β-Si3N4, Hf_{Si}–Si_{N} pair, charge 0, spin 1/2, on the N site with 3 Si at a mean 1.74 Å, about C1 symmetry, nucleus: N with 4 Si at 1.80 to 2.03 Å, 2.03 Å from the atom with the most spin / r2SCAN on HSE06 geometries / e²Qq/h (¹⁴N): -1.23 MHz / N↑ − N↓ in the atom's Voronoi cell: 0.040 electrons